HSE predicts that a (001) film of Au5Cu4 (about 7 Å thick, with Ag for the outermost Au) has a workfunction of 4.08 eV.

GAM predicts that a (010) slab of Cs2NiPo2 (space group Immm) (12.6 Å film) has a workfunction of 3.29 eV.

v2-sregTM predicts that the (010) surface of NiCu5Al6 (space group Cmmm) (18.5 Å film) (remark: doubtful: the k-mesh, or the interpolation on it, may be too coarse) has a workfunction of 4.66 eV.

r²SCAN+rVV10+SOC gives a (001) slab of Zr2Ti2N3 (space group C2/m) (10.2 Å film) a workfunction of 3.66 eV.

HSE12 gives a (110) slab of ordered Mg0.8Zn0.2Y (space group P4/mmm) (10.3 Å film) a workfunction of 3.59 eV.

r²SCAN+D3(BJ) gives a (100) slab of VMoRu (space group P4/nmm) (4.5 Å film) (remark: doubtful) a workfunction of 3.99 eV.

BEEF-vdW predicts that a (100) film of SrInP (about 7 Å thick (on the ordered crystal's own axes)) has a workfunction of 3.90 eV.

r²SCAN predicts that a (100) slab of Co3Si (space group Pmmn) (7.9 Å film) has a workfunction of 4.81 eV.

r²SCAN gives the (010) surface of ScTi2N2 (space group Immm) (4.1 Å film) a workfunction of 2.83 eV.

optPBE-vdW predicts that a (100) film of Pd2Au2Bi (about 14 Å thick (on the ordered crystal's own axes), with Cu for the outermost Au) has a workfunction of 4.71 eV.

HSE gives a (110) slab of MoRu2Ni2 (space group I4mm) (5.5 Å film) a workfunction of 4.69 eV.

MVS predicts that a (001) slab of CrNi2 (space group I4/mmm) (5.3 Å film) has a workfunction of 4.43 eV.

r²SCAN predicts that the (010) surface of Zr6IrCu5 (space group Cmmm) (20.4 Å film) has a workfunction of 3.73 eV.

r²SCAN gives a (10-10) slab of Nb2IrAl3 (space group P6_3/mmc) (4.5 Å film) a workfunction of 3.77 eV.

r²SCAN gives a (11-20) slab of AgAuPdSn (space group P3m1) (9.2 Å film) a workfunction of 4.46 eV.

AM05 gives a (11-20) film of Co3Cu (about 7 Å thick ({110} on the underlying cubic axes)) a workfunction of 3.98 eV.

OFR2 gives a (010) slab of Co6GaAl5 (space group Cmmm) (18.0 Å film) a workfunction of 4.86 eV.

PBEsol+D3(BJ) predicts that a (110) slab of ordered LaAs0.5Sb0.5 (space group P4/mmm) (18.9 Å film) has a workfunction of 3.96 eV.

GGA-PBEsol predicts that the (11-20) surface of La2CoNiO6 (space group R-3) (8.1 Å film) (remark: doubtful) has a workfunction of 5.14 eV.

vdW-DF-cx gives the (110) surface of Au2GaSn2 (space group Cmc21) (8.1 Å film) (remark: doubtful) a workfunction of 4.12 eV.

HSE gives a (11-20) slab of CoNi5 (space group P-6m2) (6.1 Å film) (remark: doubtful: the run may have ended in a false, metastable or unconverged electronic or spin state) a workfunction of 4.27 eV.

HSE predicts that a (110) slab of MnNi2Ga3 (space group P4/mmm) (5.8 Å film) has a workfunction of 4.59 eV.

SOGGA predicts that a (110) slab of YScCu (space group I4mm) (14.1 Å film) has a workfunction of 3.06 eV.

r²SCAN predicts that a (110) slab of Fe2CoNi (space group Pmmm) (4.0 Å film) has a workfunction of 4.88 eV.

SOGGA gives the (110) surface of W5Ir4Ni (space group P4/mmm) (7.7 Å film) a workfunction of 4.80 eV.

r²SCAN predicts that a (110) slab of CoNi3Cu2 (space group P4mm) (3.5 Å film) has a workfunction of 4.82 eV.

r²SCAN gives the (001) surface of VP4 (space group C2/m) (9.8 Å film) a workfunction of 5.26 eV.

MS-B86bl gives the (100) surface of Ba3SnCl2 (space group Immm) (9.5 Å film) a workfunction of 2.03 eV.

r²SCAN predicts that a (110) slab of MnP-type ZrTe (6.7 Å film) (remark: doubtful: the cells may differ in a second way, such as a distortion that only some of them made, so their differences needn't come from the stated change) has a workfunction of 3.70 eV.

r²SCAN gives a (10-10) slab of CaAg2Ga (space group R-3m) (5.2 Å film) a workfunction of 3.22 eV.

HSE03 predicts that a (111) film of La6In2N (about 12 Å thick (on the ordered crystal's own axes), with Tl for the outermost In) (remark: doubtful: this k-mesh is coarse for a metal) has a workfunction of 3.10 eV.

GGA-PBEsol predicts that the (100) surface of Ag2CuSnTe4 (space group I-42m) (15.3 Å film) has a workfunction of 4.75 eV.